DFT results

Compound  Symmetry  Theory  Mean atomic volume [Å3/atom]
Ce4LiOS6  P63mc, #186  r2SCAN  21
AgTl3Rb4Cl8  R-3m, #166  r2SCAN+rVV10  32
VHfAs  Pnma, #62  r2SCAN  16
PaPrBa2S6  P21/c, #14  r2SCAN+rVV10  29